PET-MAD-S 1.6 (machine-learned potential) predicts that Ge₂BiSbTe₅ [P1, no. 1] (P1 ordering, 67% unlike pairs) has a cell volume per atom of 32.9 A^3/atom.

LDA gives Zr₃CN [R-3, no. 148] (under biaxial strain of -1% in the (0001) plane) a DOS near EF (about ±0.2 eV) of 0.706 states/eV per atom.